Simulation summary

[HISS] O vacancy with added N near the amorphous SiO2/amorphous InGaZnO4 interface, within non-crystalline InGaZnO4, 1.2 Å from interface no. 2 (remark: one site in one model; a metastable level in HSE06; includes a wider rearrangement of the stack; the same calculation in HSE06 missed its lab check): transition level above valence band of amorphous InGaZnO4 (+2/+1) = 2.01 eV, transition level above valence band of amorphous InGaZnO4 (+1/0) = 1.61 eV
[r²SCAN] a-Al2O3/a-InGaZnO4 interface with a nearby oxygen vacancy, within non-crystalline Al2O3, 1.4 Å from interface no. 2 (remark: one site in one model; one charge is only metastable; the same calculation in HSE06 missed its lab check): transition level above valence band of amorphous InGaZnO4 (+1/0) = 1.73 eV